W2Mo3S6Se4 (Cm) / GFN1-xTB (tight binding) / atomic volume 18 Å3/atom
ordered Sc$_2$PSe$_{0.5}$S$_{0.5}$ (C2/c) / PBEsol / atomic volume 18 Å3/atom